Crystal; System; Method; Remark; Result
missing oxygen atom with 2 added fluorine atoms near the Si(001)/Si4O5N2 interface; within non-crystalline Si4O5N2, 0.6 Å from interface no. 1; r2SCAN; "one site in one model; shallow levels aren't counted; its depth differs with its charge"; stable charge q for EV ≤ EF ≤ EC of Si 0.00 e
OH-terminated amorphous Ta2O5 (4.7 OH nm⁻²); "C atom (in C6H19N3OTa; bonded to 3 H and N; one of 6 alike) of the adsorbed product of the step O-Ta(NMe2)4* + H2O → O-Ta(NMe2)3(OH)* + HNMe2 (earlier: Ta(NMe2)5 binds at O-H and loses NMe2 as HNMe2), θ = 0.79 nm⁻²"; r²SCAN on r²SCAN+rVV10 geometries; "one small patch, and a learned potential made the glass; the surface is metastable, as it has a lower form; the product may have lower forms"; "ground-state q_Bader(C) 0.31 e; Bader charge on core-ionised C, counting the hole's positive charge -0.78 e; gain in QTAIM electron population of the adsorbate due to the core hole (exaggerates the charge transfer) 0.11; spread of the C 1s initial-state shifts across like atoms (highest minus lowest) 0.52 eV"
o-phase Hf0.5Zr0.5O2(100) on an amorphous SiO2 layer; "O atom (bonded to 2 Si at 1.60 to 1.67 Å with an angle of 119°; 4.6 Å from the defect's centre; 1.8 Å into the amorphous SiO2 from the interface) at an O vacancy with 2 La in place of Hf and Zr beside it (charge 0; 0.8 Å into the orthorhombic Hf0.5Zr0.5O2 from the interface) in a stack"; HSE06 ΔSCF; "atoms' shifts narrowly missed their lab check; one small model of the interface; the alloy is an ordered stand-in; includes a wider rearrangement of the stack; atoms move off their sites; includes this model's interface dipole"; chemical shift of the O 1s line relative to its mean in defect-free orthorhombic Hf0.5Zr0.5O2 2.06 eV
gaseous SiF(NH3); name: amminefluorosilicon; binary-encounter-Bethe (BEB) theory on G0W0 levels//ωB97X-D3(BJ); not checked against measurements; "Maxwellian electron-impact ionization rate coefficient at Te = 2 eV 1.4e-15 m³/s; Maxwellian electron-impact ionization rate coefficient at Te = 3 eV 5.6e-15 m³/s; Maxwellian electron-impact ionization rate coefficient at Te = 5 eV 2.1e-14 m³/s; Maxwellian electron-impact ionization rate coefficient at Te = 10 eV 7.6e-14 m³/s"
bare alpha-Al2O3 (0001); "surface O atom (bonded to 3 Al, and to C of the adsorbate; 0.1 Å below the adsorbate-free surface's top heavy atom) beside intact adsorbed CH2, θ = 0.73 nm⁻²"; PBEsol ΔSCF on r²SCAN+rVV10 geometries; -; "O 1s core-level binding energy (CLBE, from the surface's pre-adsorption vacuum level, aligned to one measured peak) 537.00 eV; EB(O 1s) − EB(substrate O 1s) 1.53 eV"
the reaction cyclo[CH(Si)CHCHCHCH]* → (Cp)* + Si* on Si-terminated HfSi(210) (axes b < c < a); -; harmonic transition-state theory on r²SCAN+rVV10//rev-vdW-DF2; "the same calculation in rev-vdW-DF2 missed its lab check on barriers; the barrier may be too low, as DFT didn't follow the whole path"; "log10(k1/s⁻¹), forward step, T = 200 °C 10.3; log10(k1/s⁻¹), forward step, T = 300 °C 10.8; log10(k1/s⁻¹), forward step, T = 400 °C 11.2; 300 °C reverse rate constant per site at unit coverages, log10(k/s⁻¹) 3.1"
interstitial H inside the layer in free-standing monolayer GaSe; -; HSE06; "one charge is never the lowest in HSE06 (negative U); such values missed their lab check"; "(0/1+) thermodynamic transition level above the valence band edge 1.93 eV; (0/1+) thermodynamic transition level below the conduction band edge 0.92 eV; (+1/0) charge transition level relative to the vacuum level -4.38 eV; (1-/0) thermodynamic transition level above the valence band edge 1.33 eV; (1-/0) thermodynamic transition level below the conduction band edge 1.52 eV; (0/-1) charge transition level relative to the vacuum level -4.98 eV"
β-phase Si3N4 (0001) surface functionalized with NH2 at 6.0 groups/nm² and NH at 6.0 groups/nm²; "etch step (*N)2(*NH)Ge(NH2) + HCl(g) → (*N)2(*NH)GeCl + NH3(g) (HCl replacing NH2; Ge in place of the reacting Si atom), lateral cell size: 1.50 nm²"; r²SCAN+rVV10; "not checked against measurements; a proton is already shared or passed in the adsorbed state"; reactant adsorption energy (negative if bound) -1.12 eV
hydroxylated α-cristobalite SiO2(101) with 4.9 single silanols per nm²; "reaction O-Ta(NMe2)4* + OH → O-Ta(NMe2)3(OH)* + NMe2 (ligand's substitution by a radical; following O-H* + Ta(NMe2)5 → O-Ta(NMe2)4* + HNMe2; the grafted Ta is bonded to one O of the surface), 1.63 nm² simulation cell"; r²SCAN+rVV10; not checked against measurements; "energy change on going from the separated reactants to the separated products -1.75 eV; ΔE_rxn from the separated reactants to the adsorbed products, prior to desorption -2.02 eV; desorption energy of the volatile product 0.27 eV"
one fluorine atom introduced into the amorphous W36Si14N50 structure; avg. over cells, w/o ZPE; RPBE on rescaled r²SCAN geometries; "not checked against measurements; the glass itself settled at a site, which makes this unsure; a most stable site has a host atom moved to another place, and a lower one may have been missed; a cell of the glass isn't fully settled; a learned potential made the glass"; dissolution energy per atom from gaseous F2 at the most stable site -3.63 eV
amorphous ternary oxide containing indium and zinc in a mole ratio of 5 to 1; "O atom (bonded to 4 In; 3.00 Å from the defect) at an O vacancy (charge +2; the missing O was bonded to 3 In; nearest metals In at 2.1 Å, In at 2.1 Å, In at 2.7 Å, Zn at 3.0 Å and In at 3.8 Å)"; LAK on r²SCAN geometries; "such values missed their lab check; a learned potential made the glass"; C_Q(¹⁷O) 2.47 MHz
hydroxylated tetragonal SrTiO3(001) surface with SrO termination in reconstructed form, carrying OH that bridge two Sr and lattice OH, after 3.3 HCl per nm² have adsorbed; reaction HCl(g) → HCl(surface, split or whole), in-plane supercell area: 1.21 nm2; (RPA+rSE)@PBEsol//r²SCAN+rVV10; "not checked against measurements; a rebuilt layer, which a real surface needn't reach; rSE may overbind here"; average reaction energy from zero to this coverage -1.77 eV
ZnF2(110) with one added ZnF2 unit; ligand transfer F* + Hhfac → hfac* + HF, which hands hfac to the added Zn atom (originally bonded to 5 F), in-plane supercell area: 1.65 nm2; transition-state theory on HSE06-D3(BJ)//r²SCAN+rVV10; r2SCAN+rVV10 missed its lab check on barriers; "log10 k_ads→TS (s⁻¹) at 150 °C, adsorbed state as reactant 6.7; log10 k_ads→TS (s⁻¹) at 250 °C, adsorbed state as reactant 7.9; log10 k_ads→TS (s⁻¹) at 350 °C, adsorbed state as reactant 8.7"
reaction Cu(hfac)(vtms)(g) + 7 (CH3)2NNH2(g) → Cu(s) + vtms(g) + 7 CH3NCH2(g) + 3 HCN(g) + 2 CO(g) + 13/2 H2(g) + 2 N2(g) + 6 HF(g); hfac: hexafluoroacetylacetonate, vtms: vinyltrimethylsilane, SiC5H12; optB88-vdW//rev-vdW-DF2; this method missed its lab check, putting depositions too far uphill; "electronic reaction energy ΔEr 5.88 eV; ΔG_rxn (200 °C, each gas at 1 bar) -10.84 eV; ΔG_rxn (300 °C, each gas at 1 bar) -13.75 eV; ΔG_rxn (400 °C, each gas at 1 bar) -16.70 eV"
AlH(CH3)2 adsorbed on Al/Ni-terminated NiAl(110) precovered with 2.4 dmap per nm²; 1.64 nm² cell, dmap: 1-dimethylamino-2-propoxide; optB88-vdW//rev-vdW-DF2; "the same calculation in rev-vdW-DF2 missed its lab check on clean surfaces; the layer rearranges into a higher form than its reference, and a lower one may exist; an adsorbed state may be short-lived; the layer has a lower arrangement that the search missed"; energy of adsorption (negative = exothermic) -1.76 eV
diamond (C); substitutional Au, charge +1, spin 1, about C3v symmetry, nucleus: Au with 7 C at 1.90 to 2.52 Å, part of the defect and with the most spin; PBEsol on HSE06 geometries; -; N↑ − N↓ in the atom's Voronoi cell 0.378 electrons